First-principles data

When LiWSbO₆ in No. 60 is calculated with HSE06 hybrid DFT, the calculated smallest valence-to-conduction band separation at the same k-point is 3.85 eV.
We ran strained cells' stresses (r2SCAN) on defect chalcopyrite ZnGa2Se4 in I-4 (temperature: 300, bands: hse06, carriers: holes, doping: 19) and found that its longitudinal (P-wave) modulus fed into AMSET is 81 GPa.
We ran HSE06 hybrid DFT on Li4Zn3O5 in C2 and found that its calculated smallest valence-to-conduction band separation at the same k-point is 3.86 eV, its crystal density is 4.17 g/cm3 and its energy above the lowest-energy combination of other phases is 40 meV/atom.
When Th₂SbTe₅ in No. 38 (wavelength: 800, thickness: 10) is calculated with DFT (PBEsol), the minimum plasma energy over polarizations is 0.41 eV, the ωp,mid/ωp,max (principal values) is 0.95, the optical reflectance for 800 nm light is 51 %, the plasmonic figure of merit −ε′/ε″ at 800 nm is 0.00, the L* value is 73 and the redness (a*) is -2.
When Na₂Tl₂OBr₂ in No. 139 is calculated with r2SCAN, of the electrons alone, at long wavelengths, the birefringence Δn is 0.053 and the refractive index n is 2.039.
When TeOBr₂ in No. 12 is calculated with r2SCAN+rVV10, the magnetization M is 0.0 μ_B/atom.
When BiHgF₃ in No. 160 is calculated with HSE06 hybrid DFT, the calculated smallest valence-to-conduction band separation at the same k-point is 3.25 eV.
When AgBiP₂S₆ in No. 149 is calculated with DD-r2SCANH with spin-orbit coupling, the bandgap difference (lowest direct − fundamental, DD-r2SCANH) is 0.10 eV.
We ran r2SCAN meta-GGA on KInMo₂O₈ in No. 164 and found that its E_form is -2.1 eV atom⁻¹.
We ran linear response in PBEsol on CaLa₅In₂ in No. 139 and found that its EPC constant λ is 1.17.
When Li4SiS4 in Pnma is calculated with r2SCAN with independent particles and HSE06's gap, at long wavelengths, the independent-particle birefringence Δn in the long-wavelength limit is 0.037 and the static refractive index in the independent-particle approximation is 2.01.
When CaAl₃Ge in No. 107 is calculated with r2SCAN meta-GGA, the crystal density is 3.13 g/cm3, the energy above the lowest-energy combination of other phases is 90 meV/atom, the atomisation energy per atom is 3.61 eV atom⁻¹ and the density of states at the Fermi level is 0.47 per eV per atom.
When LiCdBi in F-43m is calculated with r2SCAN meta-GGA, the V/N is 26 Å³/atom.
When RbAlSi in P4/nmm is calculated with r2SCAN meta-GGA, the magnetization M is 0.0 μ_B/atom.
When KLuS2 in R-3m is calculated with HSE06+D3, the magnetization M is 0.0 μ_B/atom.
We ran DFT (PBEsol) on BaRh₂Al₂ in No. 139 and found that its E_form is -0.6 eV atom⁻¹.
When LaIr₃Si₂ in No. 191 is calculated with r2SCAN meta-GGA, the calculated E_gap is 0.0 eV.
We ran r2SCAN meta-GGA on LiPtBe₂ in No. 225 and found that its E_form is -0.5 eV atom⁻¹.
We ran HSE06 hybrid DFT on NaLiSO4 in P1 and found that its calculated E_gap is 7.4 eV.
We ran r2SCAN+rVV10 on ZnTe in No. 181 and found that its Fröhlich cooling rate of a hot hole is 0.551 eV/ps, its inverse POP emission rate of hot holes is 24.4 fs, its effective mass of hot holes is 0.399 m₀ and its inverse effective permittivity 1/ε(∞) − 1/ε(0) for cooling by polar phonon emission is 0.0306.
When BaBeS2 in I-42d is calculated with at 0 K, r2SCAN, the max. clamped EO coefficient rij is 1.52 pm/V, the clamped Pockels figure of merit n³r maximised over direction is 18.8 pm/V and the highest ratio of constant-strain n³r to relative permittivity along the field is 1.41 pm/V.
When RaTeI in No. 100 is calculated with r2SCAN+rVV10 with independent particles and HSE06's gap, where absorption reaches 1 per μm (remark: by direct transitions alone, 0.06 eV above the indirect gap), the optical absorption edge taken at α = 1 μm⁻¹ is 1.50 eV.
When PtInAl in P4/mmm is calculated with r2SCAN meta-GGA, the magnetization M is 0.0 μ_B/atom.
We ran HSE06 hybrid DFT on LiSbS2 in Fd-3m and found that its calculated E_gap is 2.0 eV.
We ran r2SCAN+rVV10 on NbRhSb in No. 216 and found that its crystal density is 8.97 g/cm3, its energy above the lowest-energy combination of other phases is 155 meV/atom, its atomisation energy per atom is 5.56 eV atom⁻¹ and its density of states at the Fermi level is 0.64 per eV per atom.
When IrO3 in Cmcm is calculated with vdW-DF3-opt2, the magnetization M is 0.0 μ_B/atom.
We ran r2SCAN, of the electrons alone, at long wavelengths on Sr₃Ru(CN)₄ in No. 2 and found that its birefringence Δn is 0.482 and its refractive index n is 2.336.
When BiTeI in No. 164 is calculated with vdW-DF-cx, the magnetization M is 0.0 μ_B/atom.
We ran r2SCAN meta-GGA on Na₃VSe₄ in No. 217 and found that its calculated smallest valence-to-conduction band separation at the same k-point is 0.87 eV.
When NaTl4 in P-3m1 is calculated with r2SCAN meta-GGA, the E_form is 0.0 eV atom⁻¹.
Measurements on Na3PO4 (P-421c) find a cohesive energy of 3550.7 kJ/mol, or 4.6 eV per atom (enthalpy of atomisation at 298 K). We ran r2SCAN meta-GGA on Na₃PO₄ in No. 218 and found that its crystal density is 2.66 g/cm3 and its atomisation energy per atom is 4.57 eV atom⁻¹.
We ran vdW-DF3-opt2 on CuI in No. 194 and found that its magnetization M is 0.0 μ_B/atom.